Relaxed structures from a DFT study of the reaction O-H* + VCl4 → O-VCl3* + HCl (first ligand exchange) on hydroxylated monoclinic HfO2(-111), with 2.3 terminal OH and 2.3 bridging OH per nm²

They can include metastable forms and reference structures, such as a clean host or a free molecule. Learned potentials proposed many of the starting structures, and made any amorphous part.

A slab (Cl3H11Hf36O78V, net moment 1 μB), relaxed in r2SCAN+rVV10 with the first 45 atoms held:
129
Lattice="11.8704 0 0 -4.9449 11.0328 0 0 0 27.5" pbc="T T F"
H 5.751 0.775 6.004
H 0.148 4.439 6
H 6.411 8.122 6.001
O 6.536 0.742 6.556
O 0.933 4.409 6.553
O 7.196 8.091 6.554
H 7.313 2.317 6.789
H 1.708 5.995 6.787
H -3.897 9.674 6.787
O 7.827 3.063 7.194
O 2.221 6.74 7.193
O -3.384 10.418 7.194
O 10.59 0.437 7.717
O 4.985 4.115 7.717
O -0.62 7.793 7.717
O 4.18 0.523 7.891
O -1.425 4.201 7.891
O 4.84 7.878 7.891
O 1.743 1.992 8.309
Hf 9.5 2.307 8.263
O 8.008 5.67 8.308
Hf 3.895 5.984 8.263
O 2.403 9.348 8.307
Hf -1.71 9.662 8.263
Hf 6.26 0.164 8.485
O 8.253 0.694 8.528
Hf 3.756 2.563 8.468
Hf 0.655 3.841 8.484
O 2.648 4.372 8.528
Hf -1.849 6.241 8.467
Hf 6.92 7.519 8.484
O -2.957 8.05 8.527
Hf 4.416 9.918 8.467
Hf 0.508 0.409 8.787
Hf 6.774 4.087 8.787
Hf 1.168 7.764 8.787
O 5.817 2.115 9.188
O 0.213 5.793 9.187
O 6.478 9.47 9.187
O -0.555 2.245 9.378
O 5.71 5.923 9.378
O 0.105 9.6 9.378
O 8.502 3.201 9.728
O 2.897 6.879 9.728
O -2.708 10.556 9.728
O 3.707 2.788 10.426
O -1.91 6.453 10.434
O 4.369 10.122 10.442
O 6.621 0.14 10.796
O 1.008 3.839 10.774
O 7.282 7.523 10.813
O 0.202 0.289 10.949
O 6.468 3.983 10.939
O 0.861 7.662 10.944
Hf 5.496 1.977 11.29
Hf -0.113 5.654 11.282
Hf 6.156 9.336 11.301
Hf -0.266 2.284 11.538
O 4.219 0.417 11.554
O -1.386 4.081 11.587
Hf 5.993 5.969 11.571
O 4.883 7.769 11.594
Hf 0.377 9.644 11.592
O 9.635 1.654 11.695
Hf 8.514 3.467 11.74
O 4.035 5.374 11.709
O -1.599 9.036 11.687
Hf -2.69 10.87 11.739
Hf 2.9 7.186 11.755
Hf 8.352 0.103 11.999
Hf 2.759 3.812 11.967
Hf -2.844 7.475 12.008
O 1.771 1.825 12.312
O 8.034 5.45 12.336
O 2.413 9.149 12.374
O 7.23 1.945 12.5
O 1.633 5.645 12.492
O -3.97 9.318 12.582
O 4.55 2.992 12.833
O -1.076 6.638 12.837
O 5.198 10.267 12.889
O -0.264 2.572 13.56
O 6.035 6.323 13.628
O 0.359 9.949 13.614
O -2.342 10.951 13.837
O 8.824 3.496 13.901
O 3.232 7.211 13.935
O 8.027 0.005 14.085
O 2.443 3.691 14.053
O -3.22 7.3 14.108
Hf 7.795 5.317 14.428
Hf 1.5 1.715 14.464
Hf 2.068 9.069 14.514
O 0.241 0.134 14.83
O 5.566 1.391 14.821
Hf 7.56 1.906 14.827
Hf 4.509 3.226 14.792
O 0.024 5.029 14.759
Hf 2.004 5.606 14.813
Hf -1.101 6.829 14.793
Hf -3.525 9.371 14.761
Hf 5.173 10.587 14.836
Hf -1.244 3.439 15.049
O 6.524 3.779 14.962
O 0.916 7.427 14.984
Hf 4.959 7.19 15.103
O -1.504 8.79 15.155
O 6.391 8.779 15.17
Hf -0.721 10.832 15.196
O 9.679 1.551 15.425
O 4.104 5.272 15.399
O 3.912 9.052 15.499
O 3.251 1.767 15.564
O -2.341 5.279 15.575
O 0.44 2.672 16.1
O 1.043 10.053 16.136
O 6.806 6.234 16.159
O -2.585 10.424 16.433
H 0.962 3.414 16.505
H 1.559 10.788 16.552
O 1.748 4.994 16.728
O 7.324 1.347 16.759
H 1.924 0.124 16.883
H 8.113 1.322 17.306
H 2.525 4.999 17.294
V 6.748 6.363 17.824
Cl 4.719 7.292 17.914
Cl 8.156 7.834 18.55
Cl 6.736 4.544 18.977
